We ran PBE0-D3(BJ)//ωB97X-D3(BJ) on the gas-phase dissociative ionization e⁻ + Si(nPr)Cl → SiCl⁺ + nPr + 2 e⁻ (remark: not checked against measurements) and found that its thermochemical threshold at 0 K is 10.31 eV.
When dissociative ionization of gas-phase GeF2 by electron impact to give GeF⁺ + F + 2e⁻ is calculated with ωB97M-V//ωB97X-D3(BJ) (remark: not checked against measurements), the thermochemical threshold at 0 K is 13.06 eV.
When the gas-phase dissociative electron attachment e⁻ + LuMe3 → LuMe2⁻ + CH3 is calculated with CCSD(T)//ωB97X-D3(BJ) (remark: not checked against measurements), the thermochemical threshold at 0 K is 1.60 eV.
When the dipolar dissociation (DD) channel e⁻ + Ti(OH)4 → [OH]⁻ + [Ti(OH)3]⁺ + e⁻ (gas phase) is calculated with ωB97M-V//ωB97X-D3(BJ) (remark: not checked against measurements), the thermochemical threshold at 0 K is 10.11 eV.
We ran CCSD(T)//ωB97X-D3(BJ) on dissociative ionization of gas-phase YI2(OH) by electron impact to give YI(OH)⁺ + I + 2e⁻ (remark: not checked against measurements) and found that its thermochemical threshold at 0 K is 10.00 eV.
When electron-impact ion-pair formation from gas-phase CHF2OCH3 producing CHF2O⁻ and CH3⁺ (parent molecule: difluoromethyl methyl ether) is calculated with B2GP-PLYP-D3(BJ)//ωB97X-D3(BJ) (remark: not checked against measurements), the thermochemical threshold at 0 K is 9.87 eV.
We ran r2SCAN-D4//ωB97X-D3(BJ) on the gas-phase dissociative ionization e⁻ + SnCl2(py) → SnCl(py) + Cl⁺ + 2 e⁻ (py: pyridine) (remark: not checked against measurements) and found that its thermochemical threshold at 0 K is 17.05 eV.
We ran PBE0-D3(BJ)//ωB97X-D3(BJ) on the gas-phase ion-pair dissociation e⁻ + SiHI2 → SiHI⁺ + I⁻ + e⁻ (remark: not checked against measurements) and found that its thermochemical threshold at 0 K is 7.81 eV.
We ran ωB97M-V//ωB97X-D3(BJ) on the gas-phase ion-pair dissociation e⁻ + TiCl4(CO) → TiCl3(CO)⁺ + Cl⁻ + e⁻ (remark: not checked against measurements) and found that its thermochemical threshold at 0 K is 7.86 eV.
When the gas-phase ion-pair formation e⁻ + SiHMe(OEt)2 → SiHMe(OEt)⁺ + OEt⁻ + e⁻ is calculated with r2SCAN-D4//ωB97X-D3(BJ) (remark: not checked against measurements), the thermochemical threshold at 0 K is 9.69 eV.
When the gas-phase DEA reaction VOF3 + e⁻ → VF3⁻ + O is calculated with B2GP-PLYP-D3(BJ)//ωB97X-D3(BJ) (remark: not checked against measurements), the thermochemical threshold at 0 K is 4.47 eV.
We ran B2GP-PLYP-D3(BJ)//ωB97X-D3(BJ) on the dissociative attachment process e + SiH2ClI → H⁻ + SiHClI in the gas phase (remark: not checked against measurements) and found that its thermochemical threshold at 0 K is 3.17 eV.
We ran B2GP-PLYP-D3(BJ)//ωB97X-D3(BJ) on the gas-phase dissociative ionization e⁻ + Mo(NtBu)Cl → Mo(NtBu) + Cl⁺ + 2 e⁻ (remark: not checked against measurements; a ground state's spin is unsure; spin-contaminated) and found that its thermochemical threshold at 0 K is 17.94 eV.
When the gas-phase dissociative ionization e⁻ + Nb(vinyl)F4 → NbF4⁺ + C2H3 + 2 e⁻ is calculated with r2SCAN-D4//ωB97X-D3(BJ) (remark: not checked against measurements), the thermochemical threshold at 0 K is 10.71 eV.
When the gas-phase dissociative electron attachment e⁻ + CH2Cl → CHCl⁻ + H is calculated with PBE0-D3(BJ)//ωB97X-D3(BJ) (remark: not checked against measurements), the thermochemical threshold at 0 K is 3.15 eV.
When the gas-phase dissociative electron attachment e⁻ + Mo(CO)(NH3) → Mo(CO)⁻ + NH3 is calculated with r2SCAN-D4//ωB97X-D3(BJ) (remark: not checked against measurements; a ground state's spin is unsure), the thermochemical threshold at 0 K is 0.39 eV.